Computed values

1. (010) orthorhombic W4Ti surface (Fmmm, orthorhombic), 6.7 Å slab: GGA-PBE density of electronic states g(E) within roughly 0.2 eV on either side of the Fermi level 1.084 states/eV per atom